DFT results

crystal	symmetry	functional	remark	energy of mixing from AuSb and AuIn in the P21/m structure [meV/atom]
monoclinic gold indium antimonide (Au4In3Sb)	Cm	r2SCAN meta-GGA	doubtful: it includes the strain energy of another functional's geometry	1.150